| Formula | Space group | Method | Shortest interatomic distance d_min [Å] |
|---|---|---|---|
| KSbSe₂ | P2/c, #13 | DFT (PBE) | 2.605 |
| WGeSi | C2/m, #12 | DFT (PBEsol) | 2.591 |
| Ta₂WMoN₄ | Cm, #8 | DFT (PBEsol) | 1.938 |
| CoPd₃Ni₂ | C2/m, #12 | DFT-LDA | 2.543 |
| Hf₄CN₃ | C2/m, #12 | DFT (PBE) | 2.260 |
| CoAl₅ | P2/m, #10 | DFT (PBEsol) | 2.532 |
| TaNbGa₆ | C2/m, #12 | DFT (PBE) | 2.705 |
| titanium(IV) oxide(B) | - | DFT (PBEsol) | 1.765 |
| SnGeS2 | Cm | DFT-LDA | 2.589 |
| Pt₂GeSi | P2₁/m, #11 | DFT (PBEsol) | 2.403 |
| CrAlB₃ | Cm, #8 | DFT (PBEsol) | 1.784 |
| Fe₄Ni | C2/m, #12 | DFT (PBEsol) | 2.401 |
| PbSi5 | C2/m | DFT (PBEsol) | 2.327 |
| AuAl | P2₁/m, #11 | DFT (PBE) | 2.624 |
| MgBe₃O₄ | Cm, #8 | DFT (PBE) | 1.610 |
| TaNO | C2/m | DFT (PBEsol) | 1.911 |